GeSi₄C₄Sn (space group P3m1, no. 156) (+0.75% biaxial strain in the (0001) plane) was studied in LDA (remark: doubtful), where its density of states within about 0.2 eV of the Fermi energy equals 0.196 states/eV per atom.
cobalt aluminide (space group R3̄m, no. 166) was studied in r2SCAN, where its magnetic moment equals 0.59 μ_B/atom.
Within rVV10, magnesium oxide is found to have a ρ_calc of 3.482 g/cm^3, a mean nearest-neighbor separation of 2.126 Å, a lattice parameter along the a axis of 4.252 Å and a mean Mg-site bond distance (CN = 3) of 2.126 Å. Measurements on MgO (Fm-3m) find a density of 3.6 g/cm³ (periclase, cubic) and a = 4.211 Å (periclase, powder, from sulfate calcined at 1200-1500 C, 30 nm crystallites).
Hf₂ZrGeSi₂N₈ (space group C2, no. 5) (-1% uniaxial strain along [010]) was studied in HSE06@PBE, where its theoretical band gap E_g equals 2.95 eV.